DFT results

Crystal, Space group, Method, Remark, Magnetic moment [μB/atom]
silver ruthenium chloride AgRuCl6, R-3, r2SCAN meta-GGA, -, 0.00
Gd-Au-Cd compound Gd2Au2Cd, P4/mbm, r2SCAN meta-GGA, -, 3.02
hafnium niobium nitride Hf2NbN2, I4/mmm, r2SCAN meta-GGA, -, 0.00
nickel silver oxide NiAg7O2, R-3m, r2SCAN meta-GGA, -, 0.08
F6H2NaO6P3, Cmc2_1, r2SCAN+rVV10, -, 0.00
BaNiCuP2, I-4m2, r2SCAN meta-GGA, -, 0.00
lanthanum copper gold selenide La2CuAuSe4, P2_12_12, r2SCAN+rVV10, -, 0.00
beryllium aluminum oxide BeAl2O4, P-3m1, PBE0, -, 0.00
calcium vanadium nitride Ca2VN3, Cmcm, r2SCAN meta-GGA, -, 0.00
manganese molybdenum chloride Mn2MoCl6, Pnnm, r2SCAN+U, -, 0.67
F3OW, C2, r2SCAN+U+rVV10, -, 0.20
ZrCuIn, F-43m, DFT (PBE), -, 0.00
BaGeTeO6, P312, DFT (PBE), -, 0.00
rubidium nickel selenide Rb2Ni5Se5, I4/m, r2SCAN meta-GGA, the magnetic order is undecided, 0.49
VPSe3, R-3, r2SCAN+rVV10, -, 0.00
thallium hafnium oxide Tl2HfO3, Cmcm, r2SCAN+rVV10, -, 0.00
zinc beryllium sulfide ZnBe2S3, P-4m2, HSE06 hybrid DFT, -, 0.00
BrH3LiN, P2_1, optB86b-vdW, -, 0.00
hafnium manganese boride Hf2MnB2, P4/mbm, r2SCAN meta-GGA, -, 0.00
Tl6UO12, R-3, DFT (PBEsol), -, 0.00
jadeite-type AlGe2NaO6, -, r2SCAN meta-GGA, -, 0.00
potassium manganese oxide KMn5O10, I4/m, r2SCAN+U, the magnetic order is undecided, 0.25
aluminum phosphide AlP, P4_2/mnm, r2SCAN meta-GGA, -, 0.00
cesium silver titanium oxide CsAg3TiO4, P-43m, r2SCAN+rVV10, -, 0.00
calcium titanium oxide CaTiO3, R-3, DFT (PBE), -, 0.00
sodium iron oxide Na3FeO2, Fmmm, r2SCAN meta-GGA, -, 0.00
HfOsSi, Amm2, r2SCAN meta-GGA, -, 0.00
Zn2TeS, P-4m2, r2SCAN+rVV10, -, 0.00
Lu2WO6, P212121, HSE06 hybrid DFT, -, 0.00
ScUO4, P4/mmm, r2SCAN meta-GGA, the magnetic order is undecided, 0.17
magnesium palladium phosphide MgPdP, Pnma, r2SCAN meta-GGA, -, 0.00
calcium silver oxide CaAg2O4, I4_1/a, r2SCAN meta-GGA, -, 0.00